Simulation summary

ilmenite-type MgSnO3 (R-3) | r2SCAN meta-GGA | ΔH_f: -2.4 eV atom⁻¹
BaNiLiGa (R3m) | r2SCAN meta-GGA (remark: without LO-TO splitting) | highest phonon wavenumber at q = 0 (without LO–TO splitting): 403 cm^-1
Ba2Cu2SSe2 (C2/m) | HLE17 (remark: doubtful) | hole conductivity effective mass (directional harmonic mean): 0.809 m₀
ordered Rb0.5K0.5TlBr2 (P2/m) | DFT-LDA | arithmetic mean of the Voigt and Reuss shear moduli: 8.57 GPa | Hill Young's modulus E_H: 22.74 GPa | highest zone-center phonon frequency of the computed cell: 125.5 cm^-1 | Voigt-Reuss-Hill Poisson ratio ν_VRH: 0.328 | longitudinal wave speed c_L in a polycrystal: 2.559 km s⁻¹ | polycrystalline transverse sound velocity: 1.296 km s⁻¹
antifluorite Rh2As | PET-OMAD-S (machine-learned potential) | average volume per atom: 15 Å³ per atom
WNi4 (R-3m) | r²SCAN+SOC (remark: doubtful) | average DOS within approximately ±0.2 eV of the Fermi level: 1.228 states/eV per atom
ordered PbGe0.5Si0.5S4 (C2/m) | DFT (PBEsol) | average DOS within approximately ±0.4 eV of the Fermi level: 0.390 states/eV per atom
CaS (R3m) | LDA (VWN) | calculated E_g (direct): 2.986 eV [experimental value: CaS (Fm-3m): smallest direct gap = 5.3 eV]
B11 TiAu, +2.4% strain applied along the [001] axis | HISS | lowest zone-center optical phonon frequency (negative if imaginary): 105.8 cm^-1
Ti5MoCo4 (P4/mmm) | r2SCAN meta-GGA | length of lattice vector a: 3.029 Å | c-axis length: 14.65 Å | theoretical density: 7.052 g/cm³ | mean NN distance: 2.578 Å | min. Co–1NN distance: 2.535 Å | longest Co–neighbour distance in the first coordination sphere: 3.116 Å
Ir6SiGe (I-42m) | r2SCAN meta-GGA (remark: without LO-TO splitting) | highest phonon wavenumber at q = 0 (without LO–TO splitting): 418 cm^-1
Ca2ScTaO6 (P4/mmm) | SOGGA | average volume per atom: 13 Å³ per atom
SiBr2Cl (C2/m), at 1 GPa | HSE06+D3 | lowest zone-center optical phonon frequency (negative if imaginary): 19.60 cm^-1
CsIn2ClBr2 (I4/mmm) | PET-MAD-S 1.6 (machine-learned potential) | ΔH_f: -1.3 eV atom⁻¹
TiMnCoSn (F-43m), (001) plane strained biaxially by +3%, remaining dimensions unchanged | DFT (PBEsol) | lowest zone-center optical phonon frequency (negative if imaginary): 191.5 cm^-1
H2InI2Br3 (P1) | rVV10 (remark: doubtful) | hole conductivity effective mass (directional harmonic mean): 0.914 m₀
Bi4SOSe2Cl4 (Cm) | r²SCAN+D3(BJ) | hole conductivity effective mass (directional harmonic mean): 1.147 m₀ | highest zone-center phonon frequency of the computed cell: 466.1 cm^-1
CsRbAuBi (Ama2) | DFT (PBEsol) | calculated E_g (direct): 0.885 eV
BaSr3Ca2S6 (Cm) | r2SCAN meta-GGA | average electronic part of the relative permittivity: 4.426 | n_∞ (orientational average): 2.104
ScAu4 (I4/m), +2.4% strain applied along the [110] axis | r2SCAN meta-GGA | lowest zone-center optical phonon frequency (negative if imaginary): 68.96 cm^-1
CsRb2I3 (P-3m1) | r2SCAN meta-GGA | hole conductivity effective mass (directional harmonic mean): 1.271 m₀
RbNaZnS2 (C2/c) | DFT (PBEsol) | low-frequency dielectric constant: 10
AlGeS2 (R-3m) | DFT (PBEsol) | bulk elastic modulus: 69 GPa
MgGeP2 (I-42d) | r2SCAN meta-GGA | calculated energy band gap: 1.7 eV [experimental value: MgGeP2 (sphalerite, F-43m): band gap = 2.0 eV]